We ran PET-OMAD-S (machine-learned potential) on Mg4AuAl [I422] and found that its bulk modulus is 56 GPa.
We ran PET-OMAD-S (machine-learned potential) on CaCu2Ga3 [P6/mmm] and found that its bulk modulus is 75 GPa.
When Sc3SnO [Pm-3m] is calculated with r2SCAN, the bulk modulus is 108 GPa.
When ZrNb3O6 [R-3] is calculated with PBEsol, the bulk modulus is 143 GPa.
When Cu6AlGe [P-6m2] is calculated with PBEsol, the bulk modulus is 150 GPa.
We ran HSEsol on WPtAg [P4/nmm] and found that its bulk modulus is 215 GPa.
When BaPdZnAl [R3m] is calculated with PBEsol, the bulk modulus is 54 GPa.
When MgCd2WO6 [R3] is calculated with PBEsol, the bulk modulus is 135 GPa.
When MgRh2CuB [P4/mmm] is calculated with SevenNet-l3i5 (machine-learned potential), the bulk modulus is 163 GPa.
We ran PBEsol on PdNiIn2 [Fm-3m] and found that its bulk modulus is 137 GPa.
When RbInC2O6 [R-3] is calculated with HSE06, the bulk modulus is 50 GPa.
When SrMnIrP2 [I-4m2] is calculated with PET-OMat-S (machine-learned potential), the bulk modulus is 81 GPa.
We ran HSE06 on BaSrTe2O6 [R-3] and found that its bulk modulus is 46 GPa.
We ran SevenNet-0 (machine-learned potential) on Hf4Nb4Ni3Pd [I4mm] and found that its bulk modulus is 138 GPa.
When ZrMoSiGe [Pmm2] is calculated with PET-OMAD-S (machine-learned potential) (remark: doubtful: it relaxed to a cell whose proportions differ from the given one's by over 8%), the bulk modulus is 136 GPa.
When Cd2Ni3Si [R-3m] is calculated with PET-OMat-S (machine-learned potential), the bulk modulus is 138 GPa.
When IrNi [Pm-3m] is calculated with HSE12 (remark: doubtful: a missing or small moment may come from starting with too little spin, or none), the bulk modulus is 323 GPa.
We ran PBEsol on Sn2Pb3Se6 [C2] and found that its bulk modulus is 31 GPa.
When Zn7Se2S4Te [Cm] is calculated with PET-OMAD-S (machine-learned potential), the bulk modulus is 67 GPa.
We ran HISS on Ba2FeO3 [Immm] (remark: doubtful: it relaxed to a cell whose proportions differ from the given one's by over 8%) and found that its bulk modulus is 95 GPa.
When AgCuAl2Se4 [I-4] is calculated with PET-MAD-S 1.6+D3(BJ) (machine-learned potential), the bulk modulus is 64 GPa.
When Cs4TlBr5 [I4] is calculated with MACE-MPA-0 (machine-learned potential), the bulk modulus is 10 GPa.
We ran PBEsol on InGa2AlSb4 [I-4] and found that its bulk modulus is 50 GPa.
When MnFe2Ga3 [Cmmm] is calculated with PBEsol, the bulk modulus is 113 GPa.